r2SCAN meta-GGA predicts that orthorhombic C₄OsSc₃ (Immm) (remark: not checked against measurements; the lattice has imaginary phonons at 295 K in one or more functionals) has an areal ballistic conductance for transport normal to the (111) plane of 0.455 ×10¹⁵ S/m² and a ⟨G/A⟩ in the ballistic limit, averaged over all plane normals of 0.418 ×10¹⁵ S/m².

r2SCAN + SOC gives orthorhombic Lu₇Pd₂Te₂ (Imm2) (r2SCAN structure, axes a < c < b) an areal ballistic conductance for transport normal to the (001) plane of 0.128 ×10¹⁵ S/m², an areal ballistic conductance for transport normal to the (100) plane of 0.455 ×10¹⁵ S/m², an areal ballistic conductance for transport normal to the (010) plane of 0.102 ×10¹⁵ S/m², an areal ballistic conductance for transport normal to the (110) plane of 0.441 ×10¹⁵ S/m², an areal ballistic conductance for transport normal to the (101) plane of 0.423 ×10¹⁵ S/m² and an areal ballistic conductance for transport normal to the (011) plane of 0.125 ×10¹⁵ S/m².

HSE06 hybrid DFT predicts that orthorhombic B₄C₄Nb₇ (Immm) (r2SCAN structure, axes a < b < c) has an areal ballistic conductance for transport normal to the (111) plane of 0.430 ×10¹⁵ S/m².

TASK predicts that Pd3Be (Cmcm) (remark: not checked against measurements) has an areal ballistic conductance for transport normal to the (001) plane of 0.546 ×10¹⁵ S/m², an areal ballistic conductance for transport normal to the (100) plane of 0.728 ×10¹⁵ S/m², an areal ballistic conductance for transport normal to the (010) plane of 0.579 ×10¹⁵ S/m², an areal ballistic conductance for transport normal to the (110) plane of 0.705 ×10¹⁵ S/m², an areal ballistic conductance for transport normal to the (101) plane of 0.693 ×10¹⁵ S/m² and an areal ballistic conductance for transport normal to the (011) plane of 0.536 ×10¹⁵ S/m².

DFT (PBEsol) gives orthorhombic AlLuSi (Cmcm) (remark: not checked against measurements) an areal ballistic conductance for transport normal to the (111) plane of 0.460 ×10¹⁵ S/m² and a ⟨G/A⟩ in the ballistic limit, averaged over all plane normals of 0.411 ×10¹⁵ S/m².

HSE06 hybrid DFT gives orthorhombic CoGe₂Y (Cmcm) (remark: not checked against measurements; this method has a lower state, which isn't used) an areal ballistic conductance for transport normal to the (111) plane of 0.639 ×10¹⁵ S/m² and a ⟨G/A⟩ in the ballistic limit, averaged over all plane normals of 0.547 ×10¹⁵ S/m².